Calculated properties

* CHCHCHC* + O* -> CCHCHC* + OH* on Ru (0001): harmonic transition-state theory on optB88-vdW//rev-vdW-DF2 (remark: the same calculation in rev-vdW-DF2 missed its lab check on barriers) log10 of the forward rate constant in s⁻¹ (200 °C, per site at unit coverages) -2.0, log10 of the forward rate constant in s⁻¹ (300 °C, per site at unit coverages) 0.7, log10 of the forward rate constant in s⁻¹ (400 °C, per site at unit coverages) 2.6, log10 of the backward rate constant in s⁻¹ (300 °C, per site at unit coverages) 4.5
* elementary step CH$_3$C(CH$_2$)(CH$_3$)N* + * → CH$_3$C(CH$_3$)N* + CH$_2$* on Mo(321): harmonic transition-state theory on rev-vdW-DF2 (remark: this method missed its lab check on barriers) log10 of the forward rate constant in s⁻¹ (200 °C) 5.2, log10 of the forward rate constant in s⁻¹ (300 °C) 6.7, log10 of the forward rate constant in s⁻¹ (400 °C) 7.7, log10 of the backward rate constant in s⁻¹ (300 °C, per site at unit coverages) 6.4